First-principles data

- bare 4H-SiC(11-20), C atom (bonded to 2 H, O and C) of intact adsorbed EtOH, coverage = 0.93/nm2: r²SCAN on r²SCAN+rVV10 geometries (remark: at best metastable, as a reacted form is lower) Bader charge on C in the ground state 0.43 e
- α-cristobalite SiO2(101) with 4.9 Q³ silanols/nm², C atom (in C10H10LaO3; bonded to H and 2 C; C-C 1.38 to 1.42 Å) of the adsorbed product of the step O-La(C5H5)2* + O3 → O-La(C5H5)(C5H5O3)* (earlier: LaCp3 binds at O-H and loses Cp as CpH), coverage = 0.61/nm2: r²SCAN on r²SCAN+rVV10 geometries (remark: the product may have lower forms) Bader charge on C in the ground state -0.09 e
- clean (0001) surface of β-Si3N4, C atom (bonded to H, 2 C and Hf) of intact adsorbed HfCp(NMe2)3, coverage = 0.67/nm2: r²SCAN on r²SCAN+rVV10 geometries (remark: the surface is metastable, as it has a lower form; partly dissociated, with a bond stretched by over 18%; at best metastable, as a reacted form is lower) Bader charge on C in the ground state -0.31 e
- clean (0001) surface of hexagonal La2O3, C atom (bonded to O and Mo, and to La of the surface) of intact adsorbed Mo(CO)6, coverage = 0.83/nm2: r²SCAN on r²SCAN+rVV10 geometries (remark: a bond of the surface opens; a little less sure, as it converged slowly) atoms-in-molecules (AIM) charge on C with the core vacancy present and its charge counted 0.14 e, Bader electrons gained by the adsorbate upon core-hole creation (overestimates the charge transfer) 0.17
- (-111)-oriented monoclinic HfO2 after surface hydroxylation (2.3 × 10¹⁴ terminal and 2.3 × 10¹⁴ bridging OH groups/cm²), C atom (in C8H18HfO2; bonded to 3 H and C; one of 6 alike) of the adsorbed product of the step O-H* + O-Hf(OtBu)3* → (O)2Hf(OtBu)2* + tBuOH (earlier: Hf(OtBu)4 binds at O-H and loses OtBu as tBuOH), coverage = 0.76/nm2: r²SCAN on r²SCAN+rVV10 geometries (remark: the product may have lower forms) Bader charge on C in the ground state -0.05 e, atoms-in-molecules (AIM) charge on C with the core vacancy present and its charge counted -1.11 e, Bader electrons gained by the adsorbate upon core-hole creation (overestimates the charge transfer) 0.14, difference between the highest and lowest initial-state C 1s shifts of like atoms 0.26 eV
- hydroxylated anatase TiO2(001), with 4.7 terminal OH per nm², C atom (in C3H6O; bonded to 3 H and C; one of 2 alike) of reacted acetone (turned into C3H7O2 (with OH from the slab, on Ti)), coverage 0.78 per nm²: r²SCAN on r²SCAN+rVV10 geometries (remark: the real surface's full reconstruction is left out; other products may be lower) Bader charge on C in the ground state 0.00 e, atoms-in-molecules (AIM) charge on C with the core vacancy present and its charge counted -1.11 e, Bader electrons gained by the adsorbate upon core-hole creation (overestimates the charge transfer) 0.21, difference between the highest and lowest initial-state C 1s shifts of like atoms 0.09 eV
- (0001)-oriented α-Al2O3 with its surface hydroxylated to 15.3 bridging OH per nm², C atom (in a molecule with no bond to the surface; bonded to H, C and N; one of 2 alike) of intact adsorbed 1,3-dimethylimidazol-2-ylidene, coverage = 0.73/nm2: r²SCAN on r²SCAN+rVV10 geometries Bader charge on C in the ground state 0.47 e, atoms-in-molecules (AIM) charge on C with the core vacancy present and its charge counted -0.80 e, Bader electrons gained by the adsorbate upon core-hole creation (overestimates the charge transfer) 0.08